Computed values

r2SCAN predicts that a neutral sulfur-site vacancy in Tl2CuNbS4 (space group Fddd, no. 70) has a change in net magnetic moment per vacancy of 0.00 Bohr magnetons. r2SCAN gives a neutral S vacancy in Cu2ZnSiS4 (space group Pmn21) a change in net magnetic moment per vacancy of 0.00 Bohr magnetons. r2SCAN predicts that a neutral calcium-site vacancy in Ca2Pd2Bi (space group Fdd2, no. 43) has a change in net magnetic moment per vacancy of 0.00 Bohr magnetons. r2SCAN predicts that a neutral oxygen-site vacancy in scandium orthovanadate (space group P2/c, no. 13) has a change in net magnetic moment per vacancy of 2 Bohr magnetons. r2SCAN gives a neutral titanium-site vacancy in Sc2TiRe3 (space group R-3m, no. 166) a change in net magnetic moment per vacancy of 0.00 Bohr magnetons. r2SCAN+rVV10 predicts that a neutral tin-site vacancy in HgSnAs2 (space group I-42d, no. 122) has a change in net magnetic moment per vacancy of 0.00 Bohr magnetons. r2SCAN predicts that a neutral nitrogen-site vacancy in InZr7N8 (space group Fm-3m, no. 225) has a change in net magnetic moment per vacancy of 0.00 Bohr magnetons. r2SCAN predicts that a neutral magnesium-site vacancy in olivine magnesium orthogermanate has a change in net magnetic moment per vacancy of 2 Bohr magnetons. r2SCAN predicts that a neutral O vacancy in Hf3GeO8 (space group I-42m) has a change in net magnetic moment per vacancy of 0.00 Bohr magnetons. r2SCAN predicts that a neutral oxygen-site vacancy in tricalcium tellurate (space group P21/c, no. 14) has a change in net magnetic moment per vacancy of 0.00 Bohr magnetons. r2SCAN gives a neutral oxygen-site vacancy in perovskite strontium tantalum oxynitride a change in net magnetic moment per vacancy of 0.00 Bohr magnetons. r2SCAN predicts that a neutral strontium-site vacancy in SrPdTl2 (space group Cmcm, no. 63) has a change in net magnetic moment per vacancy of 0.00 Bohr magnetons. r2SCAN gives a neutral S vacancy in Cu2ZnSiTe2S2 (space group C2) a change in net magnetic moment per vacancy of 0.00 Bohr magnetons. r2SCAN+U predicts that a neutral molybdenum-site vacancy in MoP2O7 (space group C2, no. 5) has a change in net magnetic moment per vacancy of 2 Bohr magnetons. r2SCANh predicts that a neutral O vacancy in HoCrO3 (space group Pnma) (remark: 4f moments left out) has a change in net magnetic moment per vacancy of 0.00 Bohr magnetons. r2SCAN predicts that a neutral titanium-site vacancy in TiRe3 (space group Immm, no. 71) has a change in net magnetic moment per vacancy of 0.00 Bohr magnetons. r2SCAN predicts that a neutral O vacancy in SrCu3Ru4O12 (space group Im-3) has a change in net magnetic moment per vacancy of 0.01 Bohr magnetons. r2SCAN+rVV10 predicts that a neutral sulfur-site vacancy in Sc2SnS (space group R-3m, no. 166) has a change in net magnetic moment per vacancy of 0.00 Bohr magnetons. r2SCAN gives a neutral oxygen-site vacancy in strontium dialuminate (space group C2/c, no. 15) a change in net magnetic moment per vacancy of 0.00 Bohr magnetons. r2SCAN predicts that a neutral oxygen-site vacancy in cubic perovskite monostrontium ruthenate has a change in net magnetic moment per vacancy of 0.83 Bohr magnetons. r2SCAN gives a neutral oxygen-site vacancy in 2H-silver indium oxide a change in net magnetic moment per vacancy of 0.00 Bohr magnetons. r2SCAN predicts that a neutral zirconium-site vacancy in ZrPtSn (space group F-43m, no. 216) has a change in net magnetic moment per vacancy of 1.73 Bohr magnetons. r2SCAN gives a neutral O vacancy in Cd2BeO3 (space group Cmc21) a change in net magnetic moment per vacancy of 0.00 Bohr magnetons. r2SCAN predicts that a neutral boron-site vacancy in Rb3Y(BO3)2 (space group Pnnm, no. 58) has a change in net magnetic moment per vacancy of 1 Bohr magnetons. r2SCAN predicts that a neutral nitrogen-site vacancy in cubic tricalcium dinitride (remark: unsure) has a change in net magnetic moment per vacancy of 0.00 Bohr magnetons. r2SCAN+U predicts that a neutral V vacancy in Sc7V9O24 (space group P1) has a change in net magnetic moment per vacancy of -5 Bohr magnetons. r2SCAN+U predicts that a neutral oxygen-site vacancy in Pb5Ti5O14 (space group P1, no. 1) has a change in net magnetic moment per vacancy of 2 Bohr magnetons. r2SCAN+rVV10 predicts that a neutral tellurium-site vacancy in Cd2ZnTe3 (space group Cc, no. 9) has a change in net magnetic moment per vacancy of 0.00 Bohr magnetons. r2SCAN+rVV10 gives a neutral selenium-site vacancy in Ba3Bi2Se6 (space group C2/m, no. 12) a change in net magnetic moment per vacancy of 0.00 Bohr magnetons. r2SCAN gives a neutral carbon-site vacancy in UMoC2 (space group Pnma, no. 62) a change in net magnetic moment per vacancy of 1.33 Bohr magnetons. r2SCAN gives a neutral calcium-site vacancy in CaPd3Ge2 (space group C2/m, no. 12) a change in net magnetic moment per vacancy of 0.00 Bohr magnetons. PBEsol gives a neutral magnesium-site vacancy in Mg3RhSn (space group Cmcm, no. 63) a change in net magnetic moment per vacancy of 0.00 Bohr magnetons.